First-principles data

Within r2SCAN meta-GGA, a neutral selenium vacancy in MgZn$_3$Se$_4$ (P-43m, cubic) (Se-rich) is found to have a formation energy before relaxation of 4.60 eV and a net magnetic moment change Δμ of 0.0 μ_B. Within r2SCAN meta-GGA, a neutral Pr vacancy in PrNi4B (P6/mmm) (site 1b at 0 0 0.5, Pr-rich) is found to have a formation energy before relaxation of 3.14 eV and a change in net magnetisation with 4f moments omitted of 0.0 μ_B. A neutral calcium vacancy in CaPdF$_6$ (R-3, rhombohedral) (Ca-rich) was studied in r2SCAN meta-GGA, where its formation energy before relaxation equals 14.17 eV and its net magnetic moment change Δμ equals 2 μ_B. Within r2SCAN meta-GGA, a neutral Hg vacancy in EuHgSn (P63mc) (Hg-rich) is found to have a formation energy before relaxation of 1.24 eV and a net magnetic moment change Δμ of -1.1 μ_B.